DFT results

Crystal	Space group	Theory	Volume [Å³/atom]
InGa3Sb4	Pm-3m, #221	SevenNet-0 (machine-learned potential)	25.7
LuFe2Si2	I4/mmm	PBEsol	14.0
HfTa3Pt4Si4	Pm	r2SCAN	15.3
Pb6SeS3Te2	C2	r2SCAN	29.9
BaSr3Ni2H8	Amm2, #38	PBEsol	14.4
ZrTi2Co3Cu6	Fmmm, #69	SevenNet-l3i5 (machine-learned potential)	12.9
Cs2PdS2	Cmc21	r2SCAN	30.3
HfZrAg	P4/mmm, #123	r2SCAN+SOC	20.8
Fe2Rh6B	Fm-3m, #225	PET-OMat-S (machine-learned potential)	13.2
Sr2ScTiO6	Fm-3m	HSE06	12.8
V2WGe6	C222, #21	r2SCAN	14.6
BaY3Ru	Pmma, #51	PBEsol	31.5